Computed values

1. Al substituted for Si at the coincidence interface of bilayer graphene on Pnma NiSi(010), substituting on the most compressed Si site, one solute atom per 1.13 nm², matched at 4:21 surface cells, rotated by 12.6°, graphene strained by 2.4% and 1%: r2SCAN+rVV10 (remark: not checked against measurements; an idealized interface, with no sites tried inside the graphene) E_seg relative to a substitutional site in bulk NiSi (negative if bound) 0.08 eV